Computed values

formula & symmetry & theory & B$_{0}$ [GPa] \\
\hline
tetragonal PdIr$_{2}$Zr & #123 & HSE12s & 265 \\
monoclinic InYNa$_{2}$O$_{4}$ & #10 & GGA-PBEsol & 92 \\
cubic AgPdZrMg & #216 & r²SCAN & 116 \\
tetragonal Al$_{2}$Rh$_{3}$Mo & #123 & BEEF-vdW & 211 \\
HgMg3S2Se2 & Pmm2 & PET-OMat-S (machine-learned potential) & 48 \\
orthorhombic Zn$_{2}$LiNaK$_{2}$Te$_{4}$ & #21 & PET-OMat-S (machine-learned potential) & 18 \\
hexagonal Hf$_{2}$ScB$_{6}$ & #191 & GGA-PBEsol & 245 \\
tetragonal In$_{4}$AuPd & #123 & PET-OMat-S (machine-learned potential) & 56 \\
trigonal V$_{2}$TiTa$_{2}$N$_{5}$ & #156 & PET-OMAD-S (machine-learned potential) & 297 \\
tetragonal InPd$_{2}$Zn & #123 & LDA & 168 \\
tetragonal PdLaSi & #109 & HSE & 99 \\
tetragonal Ca$_{2}$LiPO & #123 & PBEsol+D3 & 75 \\
tetragonal NbTa$_{5}$C$_{4}$ & #83 & PET-OMat-S (machine-learned potential) & 266 \\
cubic Rh$_{2}$ZrSc & #225 & rev-vdW-DF2 & 161 \\
orthorhombic MoTa$_{5}$ & #65 & GGA-PBEsol & 218 \\
rhombohedral Al$_{3}$In$_{2}$P$_{4}$Sb & #160 & PET-OMat-S (machine-learned potential) & 63 \\
tetragonal AlW$_{2}$V$_{3}$ & #123 & GGA-PBEsol & 211 \\
cubic La$_{3}$MgO & #221 & SevenNet-l3i5 (machine-learned potential) & 56 \\
Nb2TaV3 & R-3m & SevenNet-0 (machine-learned potential) & 193 \\
rhombohedral Ga$_{4}$B$_{3}$P$_{7}$ & #160 & GGA-PBEsol & 106 \\
tetragonal SnHg$_{2}$SiP$_{4}$ & #82 & PET-OMat-S (machine-learned potential) & 62 \\
orthorhombic Cs$_{2}$TeS$_{2}$ & #36 & PET-OMat-S (machine-learned potential) & 12 \\
HfTiPd6Zn4 & I4/mmm & GGA-PBEsol & 167 \\
Tl2HfZrS4Cl2 & Pm & PET-OMat-S (machine-learned potential) & 26 \\